Calculated properties

Crystal; Symmetry; System; Functional; Remark; Result; measured
(0001)-oriented beta-Si3N4 surface; -; film thickness 5.8 Å; vdW-DF-cx; doubtful: it includes the strain energy of another functional's geometry; γ_surf 3.06 J m-2; Si3N4 (phase not stated): mean surface energy = 1.8 J/m² (powder, clean, not oxidised)
(11-20)-oriented rhombohedral TaTiCN surface; R3m; film thickness 7.7 Å; DFT (PBE); doubtful; density of states within about 0.2 eV of the Fermi energy 0.409 states/eV per atom; -
(001)-oriented monoclinic Ni2GeSi surface; P21; film thickness 9.2 Å; DFT (PBEsol); -; γ_surf 1.00 J m-2; -
HfZr3N4; Pm-3m; -; SevenNet-0 (machine-learned potential); -; cell volume per atom 12.2 Å³ per atom; -